Compound  Space group  Case  Functional  Remark  Result
tetragonal HfSiO4  No. 141  Hf-site La adjacent to a H interstitial, charge 0, atom: O with 1 Si at 1.60 Å, 1 Hf at 2.15 Å and 1 La at 2.29 Å, 2.3 Å from the defect  HSE06 ΔSCF on r2SCAN geometries  such values missed their lab check  O 1s XPS chemical shift relative to the defect-free host -0.45 eV
a-InGaZnO (In:Ga:Zn = 1:3:2)  -  O atom (of those within 4 Å) whose 1s level changes most at interstitial H (charge -1)  r2SCAN ΔSCF  not checked against measurements; a learned potential made the glass; without the cell's charged background, about 0.2 eV higher per unit of positive charge; some sites aren't minima in HSE06; some sites include a lasting rearrangement of the glass; most sites probably have a lower form  average O 1s binding energy shift of 31 sites with respect to the O average in the defect-free film -0.32 eV; O 1s core-level shift (CLS) from the mean O 1s BE of the defect-free film, minimum across 31 sites -1.07 eV; O 1s core-level binding energy shift relative to the O average in the defect-free film (maximum over 31 sites) 0.32 eV; O 1s core-level shift (CLS) from the mean O 1s binding energy of the defect-free film, averaged over the 8 sites with 2 Ga and 1 Zn nearest neighbours 0.02 eV; O 1s core-level shift (CLS) from the mean O 1s binding energy of the defect-free film, averaged over the 3 sites with 2 Ga and 2 Zn nearest neighbours -0.06 eV; average O 1s binding energy shift of the 3 O atoms coordinated by 1 In, 2 Ga and 1 Zn, with respect to the O average in the defect-free film 0.00 eV
amorphous SiO2 sandwiched between Ru(0001) electrodes with 1.1 additional O atoms/nm²  -  O atom (bonded to 1 Si at 1.60 Å and 1 Ti at 1.85 Å with an angle of 140°; bonded to the added Ti; 3.4 Å into the amorphous SiO2 from the electrode's outer plane) at Ti on Si's site (2.6 Å into the amorphous SiO2 from the electrode's outer plane) in a stack  r2SCAN ΔSCF  atoms' shifts narrowly missed their lab check; one small model of the interface  O 1s chemical shift relative to the same atom in the absence of the defect -1.35 eV
a-InZnO (In:Zn = 1:2)  -  O atom (neighbours Zn at 1.89 Å (which has 4 O), Zn at 1.92 Å (4 O), Zn at 2.04 Å (3 O), Zn at 2.10 Å (4 O); 2.46 Å from the defect) at an O vacancy holding one H (charge -1; as H on metal; the missing O was bonded to 4 Zn; nearest metals Zn at 1.6 Å, Zn at 1.6 Å, Zn at 1.8 Å, Zn at 2.1 Å and Zn at 3.3 Å)  LAK ΔSCF on r2SCAN geometries  not checked against measurements; a learned potential made the glass; it may ionize in a larger cell; metals trap two of the electrons, and in HSE06 such forms are almost never as stable as charge +1; without the cell's charged background, about 0.2 eV higher per unit of positive charge  O 1s core-level shift (CLS) from the mean O binding energy in the pristine film -0.14 eV
amorphous Al2O3 on SnO(001)  -  O atom (bonded to 1 H at 0.98 Å and 2 Al at 1.78 to 1.94 Å; bonded to the added H; 1.1 Å into the amorphous Al2O3 from the interface) at a regular Sn-Al bond with added H (charge +1; 0.3 Å into the SnO from the interface) in a stack  r2SCAN ΔSCF on HSE06+D3(BJ) geometries  atoms' shifts narrowly missed their lab check; one small model of the interface; the passivant doesn't stay bonded at the defect; the named bond stays whole, and another breaks  O 1s chemical shift relative to the same atom in the absence of the defect 1.82 eV
a-GaZnO (Ga:Zn = 5:1)  -  O atom (neighbours Ga at 1.83 Å (which has 4 O), Ga at 1.88 Å (5 O), Zn at 2.04 Å (5 O), Ga at 2.13 Å (5 O)), defect-free, quenched sample 6  r2SCAN ΔSCF  not checked against measurements; a learned potential made the glass  O 1s core-level shift (CLS) from the mean O binding energy in the pristine film -0.02 eV
amorphous In-Ga-Zn oxide (In:Ga:Zn = 1:4:1)  -  O atom (neighbours Ga at 1.80 Å (which has 4 O), Zn at 1.89 Å (4 O), Zn at 1.95 Å (3 O); 2.41 Å from the defect) at an O vacancy holding one H (charge +1; as H on metal; the missing O was bonded to 1 In, 1 Ga and 1 Zn; nearest metals Ga at 2.1 Å, Zn at 2.1 Å, In at 2.7 Å, Ga at 2.7 Å and Zn at 3.1 Å)  r2SCAN ΔSCF  not checked against measurements; a learned potential made the glass; without the cell's charged background, about 0.2 eV higher per unit of positive charge  O 1s core-level shift (CLS) from the mean O binding energy in the pristine film -0.44 eV
a-InZnO (In:Zn = 5:1)  -  O atom (of a hydroxyl; neighbours In at 2.17 Å (which has 5 O), In at 2.30 Å (5 O), In at 2.36 Å (5 O); H at 0.970 Å; 0.97 Å from the defect) at two interstitial H from a split H2 (charge 0; as one H on metal and a hydroxyl; the metals nearest to either H are In at 1.8 Å, Zn at 2.3 Å, Zn at 2.4 Å, In at 2.8 Å and In at 2.8 Å)  LAK ΔSCF on r2SCAN geometries  a learned potential made the glass  O 1s core-level shift (CLS) from the mean O binding energy in the pristine film 2.47 eV